Computed values

[HSE06@PBE] cubic LaAlO3 [Pm-3m], -2.25% biaxial strain in the (001) plane, other dimensions held: theoretical min. direct gap = 5.175 eV [experiment: unstrained LaAlO3 (perovskite, R-3c): band gap 5.6 eV]
[HSE06@PBE] In6P5As [#8]: theoretical min. direct gap = 0.894 eV